At the DFT-r2SCAN level, the (111) facet of Ca3YAlTi3O12 (space group P1) shows a specific surface energy of 1.4 J/m2.

At the DFT-r2SCAN level, In8C (space group Fm-3m) shows a net spin moment of 0.0 μB per atom.

According to r²SCAN+rVV10, Y3BiO6 (space group P-1) has a D_calc of 6.22 g/cm³, an energy above the lowest-energy combination of other phases of 37 meV per atom and an atomization energy per atom of 6.52 eV per atom.

At the DFT-r2SCAN level, BeSnP2 (space group I-42d) shows a compression modulus of 79 GPa.

At the RPBE against the same mixture relaxed again level, Fr2InCmCl6 (space group Fm-3m) (compare: mixture) shows a RPBE energy relative to the mixture of competing phases of -45 meV per atom.

According to DFT-r2SCAN, W2SiO6 (space group P-1) has a V/N of 11 Å³/atom.

According to diffusion Monte Carlo on cohesion (with LDA's fixed nodes), gamma-Ca2SiO4 (space group Pnma) has a DMC cohesive energy of 6.15 eV per atom.

According to r²SCAN+rVV10, MgCO3·5H2O (space group P1) has a net spin moment of 0.0 μB per atom.